Computed values

Formula	Symmetry	Case	Theory	Result
LaNbO$_{4}$ (lanthanum niobate)	#141	temperature: 1200	PET-MAD corrected by r²SCAN, by classical dynamics at 300 K	coefficient of linear thermal expansion (CLTE) at 300 K from MD simulations using a DFT-corrected machine-learning potential 4.3 ppm/K
VO$_{2}$ (vanadium dioxide)	#60	-	PBEsol	maximum local magnetic moment 0.81 μB; saturation magnetisation μ_0M_s 0.41 T; abs((N_↑ − N_↓)/(N_↑ + N_↓)) at E$_{F}$ 100 %; FM stabilisation energy against the most favourable competing order 46 meV per magnetic atom
Hg$_{2}$Pd$_{2}$SSe$_{3}$	#1	start: r²SCAN	GW (G0W0@r²SCAN)	calculated electronic band gap 1.17 eV
titanium cobalt germanide (TiCoGe)	#216	-	r2SCAN	crystallographic density D$_{x}$ 6.70 g/cc; decomposition energy ΔE$_{d}$ (compound minus competing phases) 121 meV atom⁻¹; energy of cohesion 4.88 eV/atom; DOS(E$_{F}$) 0.88 per eV per atom